Computed values

* chalcopyrite CuAlTe<sub>2</sub>, uniaxial strain ∥ [100]: +1.6%: HSE calculated direct gap E<sub>g</sub>,dir 2.169 eV, strain energy E<sub>s</sub> 0.933 meV/atom, uniaxial tensile stress (negative in compression) 0.619 GPa [measured: unstrained CuAlTe2 (I-42d): band gap = 2.06 eV (approximate)]
* SbInO<sub>3</sub> (Pnma, no. 62): HSE calculated direct gap E<sub>g</sub>,dir 3.042 eV
* C<sub>8</sub>H<sub>6</sub>Se<sub>2</sub> (P2<sub>1</sub>/c, no. 14), lattice fixed to that of C<sub>8</sub>H<sub>6</sub>S<sub>2</sub>: PBE0 calculated direct gap E<sub>g</sub>,dir 3.838 eV
* Ba<sub>2</sub>HgAs<sub>2</sub> (Cmc2<sub>1</sub>, no. 36), (001) in-plane biaxial strain of -2.4%, no out-of-plane cell relaxation: TASK calculated direct gap E<sub>g</sub>,dir 0.810 eV
* C<sub>3</sub>H<sub>6</sub>O (P2<sub>1</sub>/c, no. 14), 3 GPa: PBE0-1/3 calculated direct gap E<sub>g</sub>,dir 6.903 eV
* C<sub>10</sub>H<sub>2</sub>I<sub>2</sub>O<sub>2</sub>S<sub>2</sub> (P2<sub>1</sub>/c, no. 14): HSE12 calculated direct gap E<sub>g</sub>,dir 1.992 eV, directional harmonic mean hole mass ⟨1/m<sub>h</sub>*⟩⁻¹ 1.278 m_0
* AlGeTe<sub>3</sub> (P-31m, no. 162), lattice fixed to that of InGeTe<sub>3</sub>: N12-SX calculated direct gap E<sub>g</sub>,dir 1.595 eV
* CSe2 (Pnma): r2SCAN+D3(BJ) calculated direct gap E<sub>g</sub>,dir 2.466 eV